First-principles data

At the PET-OMat-S (machine-learned potential) level, a neutral nitrogen monovacancy (VN) (site 1 of 4) in Hf2TiCN2 (P3m1) (36 atoms per supercell, pure elements as reference) shows an E_form of 3.1 eV.
At the r2SCAN+SOC level, PbCdTe2 (R-3m) (remark: doubtful) shows a DOS near EF (about ±0.4 eV) of 0.102 states/eV per atom.
At the HSE06@PBE level, ordered CdAl2Se1.5S2.5 (Cm) shows a calculated energy band gap of 2.7 eV.
According to DFT-PBEsol, a nanosheet of Al4InGaTe3Se3 has an enthalpy of formation of -0.4 eV per atom.
At the DFT-PBEsol level, a zirconium substitutional on hafnium (ZrHf) in Hf2Ge (I4/mcm) (Zr doping level: 25%) shows a DOS near EF (about ±0.4 eV) of 0.462 states/eV per atom.
According to DFT-HSE06, an arsenic substitutional on selenium (AsSe) in ordered CdS0.5Se0.5 (P3m1) (substitution level 1/9) (remark: doubtful) has a M_tot per cell of 1 μ_B.
At the DFT (LDA) level, a nanosheet of TiSn4S10 (C2/m) (thickness 1 layer) shows an E_vac − E_CBM of 6.1 eV.
According to DFT-r2SCAN, Ag2S (010) (Cmcm) (14.8 Å thick film) has a surface energy per unit area of 0.3 J/m².